Calculated properties

We ran PBE0-D3(BJ)//ωB97X-D3(BJ) on the gas-phase dissociative ionization e⁻ + BBr3(NCMe) → BBr3⁺ + MeCN + 2 e⁻ (NCMe: acetonitrile) (remark: not checked against measurements) and found that its thermodynamic threshold energy at 0 K is 10.75 eV.
When the dissociation of CClBr$_3$ into CClBr$_2$ and Br in the gas phase is calculated with r2SCAN-D4//ωB97X-D3(BJ) (remark: not checked against measurements), the dissociation energy at 0 K is 2.09 eV.
When the aqueous oxidation of the Si-Si bond of SiH2(OH)-Si(GeH3)3 (a cluster model of SiGe) by H2O2 (3 further explicit waters, etchant at 1 mol/L, multistep oxidation) is calculated with ωB97M-V/SMD//B3LYP-D4 (remark: this method missed its lab check), the gas-phase ΔE$_{el}$ part of the activation Gibbs energy at 25 °C is -12.4 kJ/mol, the implicit-solvent correction to the activation free energy at 25 °C is 49.0 kJ/mol, the zero-point correction to the Gibbs free energy barrier at 25 °C is 3.0 kJ/mol, the ΔH‡_thermal (25 °C, excl. ZPE) is -1.6 kJ/mol and the entropy correction (-TΔS) to the Gibbs activation energy at 25 °C is 59.8 kJ/mol.
We ran ωB97M-V without VV10//ωB97X-D3(BJ) on gaseous InMe2(iBu) (name: isobutyldimethylindium) (remark: not checked against measurements) and found that its mean static electronic polarisability is 17.0 Å^3.